DFT results

| Formula | Space group | System | Functional | Result |
|---|---|---|---|---|
| tetragonal TlRbCs2Cl4 | I4/mmm | +2% uniaxial strain along [001] | PBEsol | calculated smallest direct gap 3.869 eV |
| monoclinic Ga3InSc2N6 | Pm | - | r²SCAN+D3(BJ)-ATM | volume 10.5 Å³ per atom |
| Ti2SSeTe2 | Imm2 | - | HSE06 | calculated band gap 0.23 eV |
| Sr2MgO2ClBr | I4mm | - | PBEsol+D3 | volume 18.2 Å³ per atom |